- Ba₂TiMoO₆ (I4/mmm, no. 139), S_O center, 1 out of 18: PBEsol substitution energy 4.13 eV
- RhSbS3, Ni substituting for Rh in a sheet, 1 in 8: PET-OMat-S (machine-learned potential) substitution energy 0.71 eV
- YCuSi (P63/mmc), Sc substituting for Y, 1 in 8: r2SCAN substitution energy 0.44 eV
- Pt₃Ag₄ (R3, no. 146), Au_Ag center (site 1 of 2), 1 out of 16: PET-OMAD-S (machine-learned potential) substitution energy -0.04 eV
- Hf₂Nb₂CN₃ (P4/mmm, no. 123), Ti_Hf center (next to 6 N), 1 out of 8: r2SCAN+SOC substitution energy 0.05 eV
- YPtPdIn (P6₃mc, no. 186), Sr_Y center, 1 out of 8: HSE06 substitution energy 1.44 eV
- Pt3Al (Pm-3m), Sn substituting for Al, 1 in 8: r2SCAN substitution energy 1.35 eV
- Nb₃Si₂ (P4/mbm, no. 127), Mn_Si center, 1 out of 12: r2SCAN substitution energy 1.65 eV
- SrMg₂Ag₉ (C2/m, no. 12), Cd_Ag center (site 1 of 3), 1 out of 27: PBEsol substitution energy -0.11 eV
- TiSn₃S₄Se₄ (Pm, no. 6), Al_Sn center (site 3 of 3), 1 out of 6: HSE06+D3(BJ) substitution energy -0.57 eV
- NbIr (P4/mmm), Ti substituting for Nb, 1 in 16: HSE06 substitution energy -0.53 eV
- CoNi₅Ge₂ (Pbam, no. 55), Si_Ge center, 1 out of 8: r2SCAN substitution energy -0.76 eV